First-principles data

HISS predicts that near-interfacial O_i defect in an a-La2O3/a-SiO2 stack (distance to interface 1 = 3.3 Å, in a-La2O3, local coordination 3 La + 1 O at q = 0, 4 La at q = -2) (remark: one site in one model; the defect moves or rebonds away from this site; not converged with the cell's size; the same calculation in HSE06 missed its lab check) has an Et − Ev (0/-2), a-La2O3 of 2.24 eV. r2SCAN gives an O vacancy near the interface of amorphous La2O3 on amorphous HfO2 (1.3 Å into the amorphous HfO2 from interface 1, at a site bonded to 3 Hf + 1 La) (remark: one site in one model; a metastable level in HSE06; the glass itself may hold the carrier; the same calculation in HSE06 missed its lab check) an Et − Ev (0/-1), a-La2O3 of 3.47 eV.